Simulation summary

PBE predicts that Al8P4SbAs3 (#160) (remark: doubtful: it includes the strain energy of another functional's geometry) has an E_form of -0.50 eV atom⁻¹.
PBE predicts that Ni3S2 (#155) has an E_form of -0.38 eV atom⁻¹. Experimentally, it has a formation enthalpy of -202.9 kJ/mol, or -0.4206 eV/atom (298 K).
PBE gives Ti2PdAu (#25) (remark: doubtful: it includes the strain energy of another functional's geometry) an E_form of -0.44 eV atom⁻¹.
PBEsol+U predicts that Ti2N2S (Cmc21) has a conduction-band effective mass of 0.89 mₑ.
LDA predicts that the (11-20) surface of NaSbTe2 (R-3m) (10.9 Å film) has a CBM depth below vacuum of 4.30 eV.
HSE06@PBE predicts that a (001) slab of rock-salt MgS (#225) (15.5 Å thick film) has a calculated E_gap of 3.88 eV.
PET-OMAD-S (machine-learned potential) gives In6N5As (#146) a K_0 of 109 GPa.
PET-MAD-S 1.6 (machine-learned potential) predicts that Bi_Mg (site 1 of 3) in CaMg7Si4 (#215) (1 out of 14) has a ΔE_sub of 1.75 eV.